We ran PBE+U on YMnGe₂O₇ (space group Cmme) and found that its mean atomic volume is 11.7 Å³/atom.